Calculated properties

With r2SCAN meta-GGA, we obtain for tetragonal AgP$_3$ (space group I$\bar{4}$2d, #122) a net magnetic moment of 0.00 μB/atom.